Calculated properties

Task: estimate the PBEsol result for O4SiW [Pmm2] (Pmm2 order with 40% unlike pairs).
Answer: cell volume per atom 10 Å3/atom

Q: What does OFR2 give for Au3W [Pmmn] (+0.75% uniaxial strain along [010])?
A: The cell volume per atom is 17 Å3/atom.

Task: estimate the PBEsol result for CKN [Cc] (at 0.5 GPa).
Answer: cell volume per atom 21 Å3/atom

Q: What does LDA give for β1-Ni3Si (-1% biaxial strain in the (110) plane)?
A: The cell volume per atom is 10 Å3/atom.

Task: estimate the MACE-MPA-0+D3(BJ) (machine-learned potential) result for CsI2KO6 [Pm].
Answer: cell volume per atom 19 Å3/atom

Task: estimate the EAM (force field) result for AlAu5 [P4/mmm].
Answer: cell volume per atom 17 Å3/atom

Task: estimate the HSE06+D3(BJ) result for As2SSe2 [R-3m] (at 8 GPa).
Answer: cell volume per atom 19 Å3/atom

Q: What does PBEsol give for BiPb2Se6Ti [R-3]?
A: The cell volume per atom is 28 Å3/atom.